Computed values

At the r2SCAN, with a whole hole level, Ti4VGe3 (P-31m) (element: V, hole: whole) shows a σ_abs at the first V K-edge XAS peak (FCH) of 0.0428 Mb.